DFT results

| Compound | Space group | Theory | Average net Bader charge per Ba atom [e] | Average net Bader charge per La atom [e] | Average net Bader charge per Au atom [e] | Average net Bader charge per Te atom [e] |
|---|---|---|---|---|---|---|
| monoclinic BaLaAuTe3 | P2_1/m | r2SCAN+rVV10 | 1.41 | 1.73 | -0.32 | -0.94 |